LDA (VWN) gives the barium titanium tin oxide Ba2TiSnO6 (P4/mmm) (under uniaxial strain of +4.5% in the [110] direction) a harmonic average of the effective mass of holes over crystal directions of 1.133 m_0.

PBEsol gives SnSi3O8 (Immm) (+3% biaxial strain in (010), no Poisson relaxation) a frequency of the lowest Γ-point optical mode (negative values denote imaginary frequencies) of -230.4 cm^-1, an average ε∞ of 3.924 and a polarization-averaged long-wavelength refractive index of 1.981.

r2SCAN+rVV10 gives the zinc cadmium copper oxide ZnCdCuO3 (P4mm) a density of states within about 0.4 eV of the Fermi energy of 0.276 states/eV per atom, a spin polarization near the Fermi level of -4.75 % and a largest local magnetic moment (spin contribution) of 0.200 μB.

SevenNet-l3i5 (machine-learned potential) gives TaNb3Co8 intermetallic (R3m) (under uniaxial strain of -0.8% in the [0001] direction) a mean atomic volume of 12.7 Å³ per atom.

WC gives the titanium platinum nickel silicide Ti2PtNiSi4 (Pm) (remark: doubtful: it includes the strain energy of another functional's geometry) an enthalpy of formation of -0.55 eV per atom.

r2SCAN gives the potassium lanthanum titanium oxide KLaTiO4 (P4/nmm) (remark: doubtful) a harmonic average of the effective mass of holes over crystal directions of 4.676 m_0.

PBEsol predicts that the copper thallium selenide Cu2TlSe2 (I4/mmm) (+2.4% biaxial strain in (100), no Poisson relaxation) has a nearest-neighbor distance averaged over all atoms of 2.639 Å, a minimum first-shell distance around Tl of 3.417 Å and a longest Tl bond length in the first coordination shell of 3.417 Å.

PET-OMAD-S (machine-learned potential) gives Ta3CN2 (C2/m) a mean atomic volume of 10.7 Å³ per atom.

MS2 predicts that fluorite-type PtSn2 (Fm-3m) (remark: doubtful) has an average Fermi velocity of 8.808 10⁵ m/s.

rev-vdW-DF2 gives 2H-MoTe2 (P63/mmc) (+1.5% biaxial strain in the (0001) plane, other dimensions held) a conduction-band effective mass of 0.54 m_0.

PBE predicts that the niobium copper silicide Nb5Cu4Si4 (I4/m) (+0.5% equibiaxial strain in (001)) has a lattice parameter along the a axis of 10.29 Å, a lattice constant c of 3.596 Å, a density of 7.255 g/cm3, a nearest-neighbor distance averaged over all atoms of 2.450 Å, a minimum first-shell distance around Si of 2.345 Å and a longest Si bond length in the first coordination shell of 2.804 Å. Measurements on unstrained Nb5Cu4Si4 (tetragonal, I4/m) find a = 10.191, c = 3.6 Å (X-ray diffraction).

HSE06 gives La2Si2O7 (P21/m) (+1.5% biaxial strain in the (001) plane) a calculated minimum direct band gap of 6.652 eV.